According to GGA-PBE, Ti3HfCN3 (R3m) has a formation energy per atom of -1.52 eV atom⁻¹.
At the r2SCAN+rVV10 level, Ti4RuNi3Si4 (Pm) (remark: doubtful: it includes the strain energy of another functional's geometry) shows a formation energy per atom of -0.86 eV atom⁻¹.